formula, case, theory, remark, "EB(Sb 3d5/2) (adsorbate-free surface E_vac = 0, calibrated to one experimental line) [eV]"
(101) face of alpha-cristobalite SiO2 carrying 4.9 hydroxyls per square nanometre as single silanols, "Sb atom (in ClSb; bonded to Cl, and to O of the surface) of the adsorbed product of the step O-SbCl2* + H → O-SbCl* + HCl (earlier: SbCl3 binds at O-H and loses Cl as HCl), coverage 0.61 × 10¹⁴ cm⁻²", PBEsol ΔSCF on r²SCAN+rVV10 geometries, "its lab check passed, but had no case like this; its calibration, in a metal, may not carry over; the product may have lower forms; less sure, as electrons probably drifted into a level that the hole pulls down; about the mean of a spin-split line", 536.15